* tetragonal B7N5P2 (I-4m2, no. 119), at 20 gigapascals: DFT-r2SCAN lowest optical phonon frequency at Γ (imaginary shown as negative) 226.5 1/cm, average κ_L at 300 K 271.5 W/(m K), lattice thermal conductivity perpendicular to the c axis at 300 K 327.9 W/(m K), mean phonon thermal conductivity κ_ph at 300 K, excluding phonon-isotope scattering 311.8 W/(m K)
* hexagonal Ta2P3 (P-6m2, no. 187): vdW-DF lowest optical phonon frequency at Γ (imaginary shown as negative) 99.42 1/cm
* rhombohedral BiTlF6 (R-3, no. 148), +1.2% isotropic strain within the (10-10) plane: DFT-r2SCAN lowest optical phonon frequency at Γ (imaginary shown as negative) 54.39 1/cm, average high-frequency dielectric constant 2.897, directionally averaged long-wavelength refractive index 1.702
* orthorhombic Ag2AsS3 (Imm2, no. 44), -4.5% isotropic strain within the (100) plane: DFT-r2SCAN lowest optical phonon frequency at Γ (imaginary shown as negative) 41.18 1/cm
* orthorhombic Cs2PtI2Br2 (Pmm2, no. 25): SevenNet-0 (machine-learned potential) lowest optical phonon frequency at Γ (imaginary shown as negative) 28.42 1/cm
* MnSnF6 (R-3): PET-OMat-S (machine-learned potential) (remark: not the ground state) lowest optical phonon frequency at Γ (imaginary shown as negative) 76.23 1/cm
* cubic Cs2NaAlF6 (Fm-3m, no. 225): vdW-DF-cx lowest optical phonon frequency at Γ (imaginary shown as negative) 87.72 1/cm
* LaGeAl3 (I4mm): PET-MAD-S 1.6 (machine-learned potential) lowest optical phonon frequency at Γ (imaginary shown as negative) 80.80 1/cm
* chalcopyrite CuBS2, +3% biaxial (110) strain at constant perpendicular cell length: DFT-PBEsol lowest optical phonon frequency at Γ (imaginary shown as negative) 96.80 1/cm, average high-frequency dielectric constant 8.612, directionally averaged long-wavelength refractive index 2.935
* trigonal Ga4In2PSb5 (P3m1, no. 156), -1.2% isotropic strain within the (11-20) plane: DFT-PBEsol lowest optical phonon frequency at Γ (imaginary shown as negative) 23.87 1/cm
* monoclinic NaHTe (C2, no. 5): PET-OMAD-S (machine-learned potential) lowest optical phonon frequency at Γ (imaginary shown as negative) 32.14 1/cm
* rhombohedral Sn5Ge4Si (R3m, no. 160): MACE-MPA-0 (machine-learned potential) lowest optical phonon frequency at Γ (imaginary shown as negative) 25.05 1/cm
* Sn3TiS2Se3 (P3m1): r²SCAN+rVV10 lowest optical phonon frequency at Γ (imaginary shown as negative) 19.33 1/cm
* NaInSTe (Cc): DFT-PBEsol lowest optical phonon frequency at Γ (imaginary shown as negative) 36.01 1/cm, average high-frequency dielectric constant 5.750, directionally averaged long-wavelength refractive index 2.398
* HfZrCoNi (Amm2), -1% biaxial strain in the (001) plane: DFT-PBEsol lowest optical phonon frequency at Γ (imaginary shown as negative) 108.6 1/cm
* tetragonal CuInSnS4 (I-4, no. 82): PET-OMAD-S+D3(BJ) (machine-learned potential) lowest optical phonon frequency at Γ (imaginary shown as negative) 76.47 1/cm